- USb2O6 in C2/m: rVV10 (remark: doubtful: the result may have an error that comes from the set-up or the analysis) mean electron effective mass 9.16 m_e
- BaMgSeSO8 in R3: r2SCAN mean electron effective mass 0.74 m_e
- CrTe2I in C2/m, sheet, 2 layers: HSE06+D3(BJ) mean electron effective mass 0.44 m_e
- ordered MgGe0.5Si0.5O3 in Cc: r2SCAN mean electron effective mass 0.45 m_e
- Pb4O2SBr2 in C2/m, sheet, 2 layers: r2SCAN+rVV10 mean electron effective mass 0.29 m_e
- CaMgP2Se6 in R3, 2D sheet, layer count 2: vdW-DF-cx mean electron effective mass 0.49 m_e
- Rb2InGaAs2O in Cm: r2SCAN+D3(BJ) (remark: doubtful) mean electron effective mass 0.18 m_e
- MgAg2GeO4 in I-4: vdW-DF-C09 (remark: doubtful: the gap is so narrow that the bands may be inverted) mean electron effective mass 0.22 m_e
- In2MnTeO8 in Cmmm: PBEsol (remark: doubtful: the gap is so narrow that the bands may be inverted) mean electron effective mass 0.87 m_e
- ordered Ba0.5Ca0.5Al2O4 in Pm: BLYP (remark: doubtful) mean electron effective mass 1.38 m_e
- Bi2Sb2STe5 in P2/m: sX-LDA (remark: doubtful: the gap is so narrow that the bands may be inverted) mean electron effective mass 0.10 m_e
- ZrSnPtSe5S in Cm: rev-vdW-DF2 mean electron effective mass 0.67 m_e
- MgI2 (magnesium iodide) in R-3m, 2D sheet, layer count 2: HSE06+D3 mean electron effective mass 0.38 m_e
- beta-tellurium monoiodide in C2/m, 2D sheet, 1-layer-thick film: revTPSS mean electron effective mass 0.36 m_e
- AuAlS2 in R-3m: TASK mean electron effective mass 0.37 m_e
- Cd6Zn6S9Te2Se in P31m: PBEsol mean electron effective mass 0.12 m_e
- Al2BPAs2 in P3m1: PBEsol mean electron effective mass 0.17 m_e
- VCoSi in R-3m: r2SCAN+rVV10 (remark: doubtful: the gap is so narrow that the bands may be inverted) mean electron effective mass 4.35 m_e
- LuNbO4 (lutetium niobate) in I41/amd: r2SCAN mean electron effective mass 1.03 m_e
- BeS (beryllium sulphide) in P-3m1: sX-LDA mean electron effective mass 0.52 m_e
- K4AgAu3C8 in Fmmm: rMS-RPBEl mean electron effective mass 0.34 m_e
- Na3BaCa2Sb2Bi in Amm2: LDA mean electron effective mass 0.09 m_e
- Ca8Bi3AsO2 in Amm2: SCAN mean electron effective mass 0.24 m_e
- Cs2LiSb in Cmcm: PBEsol mean electron effective mass 0.19 m_e